Calculated properties

crystal & symmetry & system & theory & remark & result \\
\hline
orthorhombic RbTlF$_2$ & No. 59 & periodic 2/2 multilayer & r2SCAN+rVV10 & doubtful & hole effective mass (harmonic mean over directions) 1.605 m₀ \\
orthorhombic Rb$_2$AgAuC$_4$ & No. 47 & periodic 1/1 multilayer & HSE06 hybrid DFT & - & hole effective mass (harmonic mean over directions) 0.774 m₀ \\
rhombohedral Zn$_2$HfSnO$_6$ & No. 146 & periodic 1/1 multilayer & optB88-vdW & doubtful & hole effective mass (harmonic mean over directions) 5.198 m₀ \\
rhombohedral CsK$_2$Au$_3$As$_2$ & No. 166 & - & DFT (PBEsol) & - & hole effective mass (harmonic mean over directions) 0.316 m₀ \\
BaSrCaMgCd2Sb2As2 & Cm & 1 + 1 superlattice & r2SCAN meta-GGA & - & hole effective mass (harmonic mean over directions) 0.210 m₀ \\
LiTaFeSn & F-43m & - & mBJ & - & hole effective mass (harmonic mean over directions) 0.895 m₀ \\
Ag2ScAlO4 & P2/m & 1 + 1 superlattice & HISS & - & hole effective mass (harmonic mean over directions) 0.810 m₀ \\
tetragonal ordered ZnS$_{0.5}$Se$_{0.5}$ & No. 122 & - & MS0 & - & hole effective mass (harmonic mean over directions) 0.450 m₀ \\
Y2InGaC2O2 & P3m1 & 1 + 1 superlattice & DFT (PBEsol) & - & hole effective mass (harmonic mean over directions) 0.559 m₀; modulus of rigidity (Hill average) 79.24 GPa; Young's modulus (Voigt–Reuss–Hill average) 201.0 GPa; maximum phonon frequency at Γ (simulation cell) 612.7 cm-1; Poisson's ratio (Voigt–Reuss–Hill average) 0.269; v$_L$ (polycrystal) 6.448 km/s \\
Al2NbVO8 & Pmma & 2 + 2 superlattice & DFT (PBEsol) & - & hole effective mass (harmonic mean over directions) 1.579 m₀ \\
rhombohedral NbSe$_2$H & No. 160 & - & mBJ & - & hole effective mass (harmonic mean over directions) 1.009 m₀ \\
CaMgNbN3 & C2 & - & MS-B86bl & - & hole effective mass (harmonic mean over directions) 0.611 m₀ \\
tetragonal LaScAl$_2$O$_6$ & No. 123 & periodic 2/2 multilayer & DFT (PBEsol) & - & hole effective mass (harmonic mean over directions) 1.766 m₀ \\
YScC3N6 & P21/m & 2 + 2 superlattice & DFT (PBEsol) & - & hole effective mass (harmonic mean over directions) 1.438 m₀; median ħω of optical transitions 5.968 eV \\
monoclinic MgSnN$_2$ & No. 8 & - & DFT (PBEsol) & doubtful & hole effective mass (harmonic mean over directions) 1.425 m₀ \\
tetragonal LiCuAl$_2$Se$_4$ & No. 82 & - & r2SCAN meta-GGA & - & hole effective mass (harmonic mean over directions) 0.846 m₀ \\
SnS2 & I-42d & - & WC & - & hole effective mass (harmonic mean over directions) 0.629 m₀ \\
Li2MnBr2Cl2 & Pmm2 & 2 + 2 superlattice & WC & - & hole effective mass (harmonic mean over directions) 2.074 m₀; maximum local spin moment 4.308 μ_B; MAE per atom (> 0 for easy axis) -0.010 meV/atom; magnetocrystalline anisotropy energy density (positive for an easy axis) -0.075 MJ/m³; orbital magnetic moment μ$_L$ of the most magnetic species 0.010 μ_B \\
ZrPtSSe3 & Cm & - & r2SCAN+D3(BJ) & - & hole effective mass (harmonic mean over directions) 0.975 m₀ \\
monoclinic Sr$_2$CeZrN$_4$ & No. 10 & periodic 1/1 multilayer & DFT (PBEsol) & - & hole effective mass (harmonic mean over directions) 0.407 m₀ \\
tetragonal SrCaMo$_2$O$_8$ & No. 82 & periodic 1/1 multilayer & DFT (PBEsol) & doubtful & hole effective mass (harmonic mean over directions) 2.274 m₀ \\
monoclinic KTiO$_3$ & No. 12 & - & HSE06 hybrid DFT & doubtful & hole effective mass (harmonic mean over directions) 3.219 m₀ \\
monoclinic Cu$_2$C$_2$N$_2$SeS & No. 7 & periodic 2/2 multilayer & PBEsol+D3(BJ) & - & hole effective mass (harmonic mean over directions) 0.656 m₀ \\
monoclinic SbTeSe & No. 12 & - & MVS & doubtful & hole effective mass (harmonic mean over directions) 0.233 m₀ \\